formula	space group	case	method	volume [Å³ per atom]
K2NiH4	I4/mmm, No. 139	-	r2SCAN meta-GGA	13
Zn4SSe2Te	Pmm2, No. 25	P = 2 GPa	DFT-LDA	21
BaPd2S4	P2_1/m, No. 11	biaxially strained by +0.8% in the (001) plane	DFT (PBEsol)	22
Nb7Co6	R-3m	-	PET-OMAD-S (machine-learned potential)	14